DFT results

Compound & Symmetry & System & Method & Remark & Result \\
\hline
LaCo2Zn5 & Immm & (010) surface, 7.2 Å film & r2SCAN+rVV10 & doubtful & density of states within about 0.2 eV of the Fermi level 0.566 states/eV per atom \\
Au6Ag2In & C2/m & (001) surface, 8.2 Å film & PBEsol & - & density of states within about 0.2 eV of the Fermi level 0.331 states/eV per atom \\
Ta4VMn5 & P4/mmm & - & r2SCAN & - & density of states within about 0.2 eV of the Fermi level 0.241 states/eV per atom \\
BaLa2Co & R3m & - & r2SCAN & - & density of states within about 0.2 eV of the Fermi level 0.928 states/eV per atom; mean Fermi velocity 2.987 10⁵ m/s; shear modulus (Hill average) 4.98 GPa; Young's modulus (Hill average) 13.82 GPa; elastic constant C11 32.85 GPa; elastic constant C12 26.03 GPa \\
SrPt2CuGa & I-4m2 & - & HISS & - & density of states within about 0.2 eV of the Fermi level 0.307 states/eV per atom \\
NpAsS & P4/nmm & - & r2SCAN & - & density of states within about 0.2 eV of the Fermi level 0.498 states/eV per atom; spin polarisation near the Fermi level 69.57 %; largest spin moment on one atom 3.556 μB \\
AuCu5 & - & (10-10) slab, about 12 Å thick ({11-20} on the underlying hexagonal axes), with Zn for the outermost Cu & PBEsol & - & density of states within about 0.2 eV of the Fermi level 0.379 states/eV per atom \\
Ta3Au2 & I4/mmm & (001) surface, 22.8 Å film & WC & - & density of states within about 0.2 eV of the Fermi level 0.717 states/eV per atom \\
TaV5W6 & - & (001) slab, about 13 Å thick ({110} on the underlying cubic axes), with Nb for the outermost V & HSE06 & - & density of states within about 0.2 eV of the Fermi level 0.616 states/eV per atom \\
NbW2 (100) & Cmmm & 9.6 Å film & MS-PBEl & - & density of states within about 0.2 eV of the Fermi level 0.852 states/eV per atom \\
YRuSi (010) & Pnma & 6.4 Å film & BEEF-vdW & - & density of states within about 0.2 eV of the Fermi level 0.795 states/eV per atom \\
Y2ZnAl (110) & Fm-3m & 12.6 Å film & r2SCAN+D3(BJ)-ATM+SOC & - & density of states within about 0.2 eV of the Fermi level 0.894 states/eV per atom \\
LaHfRh2 (110) & P4/mmm & 6.9 Å film & PBEsol & - & density of states within about 0.2 eV of the Fermi level 0.726 states/eV per atom \\
Ta3C2 & R-3m & (11-20) surface, 7.8 Å film & PBEsol & - & density of states within about 0.2 eV of the Fermi level 0.633 states/eV per atom \\
Ba8Mg & I4/mmm & - & PBEsol & - & density of states within about 0.2 eV of the Fermi level 1.327 states/eV per atom \\
MoPd5 & P-62m & - & PBEsol & - & density of states within about 0.2 eV of the Fermi level 0.986 states/eV per atom; shear modulus (Hill average) 65.45 GPa; Young's modulus (Hill average) 179.4 GPa; elastic constant C11 341.3 GPa; elastic constant C12 184.9 GPa; elastic constant C13 155.9 GPa \\
Pd2AuAgSn4 (10-10) & P-3m1 & 10.8 Å film & r2SCAN & - & density of states within about 0.2 eV of the Fermi level 0.456 states/eV per atom \\
NiPt (11-20) & P3m1 & 8.0 Å film & PBEsol & - & density of states within about 0.2 eV of the Fermi level 1.736 states/eV per atom; spin polarisation near the Fermi level -55.74 %; largest spin moment on one atom 0.933 μB \\
LaPd2Ga (10-10) & R-3m & 7.6 Å film & HSE06 & - & density of states within about 0.2 eV of the Fermi level 0.509 states/eV per atom \\
La2Rh2Au & P4/mbm & (100) surface, 11.1 Å film & r2SCAN & - & density of states within about 0.2 eV of the Fermi level 0.446 states/eV per atom \\
Ti2MoAl (110) & P4/mmm & 11.4 Å film & r2SCAN+SOC & - & density of states within about 0.2 eV of the Fermi level 0.923 states/eV per atom \\
WMo2AlN4 & P3m1 & (11-20) surface, 4.4 Å film & r2SCAN+SOC & doubtful: a missing or small moment may come from starting with too little spin, or none & density of states within about 0.2 eV of the Fermi level 0.245 states/eV per atom \\
Heusler GdPd2In (110) & - & 7.1 Å film & HISS & - & density of states within about 0.2 eV of the Fermi level 0.469 states/eV per atom; spin polarisation near the Fermi level -12.83 %; largest spin moment on one atom 7.153 μB \\
CaNiSb2 (100) & P4/nmm & 10.8 Å film & mBEEF & doubtful & density of states within about 0.2 eV of the Fermi level 0.625 states/eV per atom \\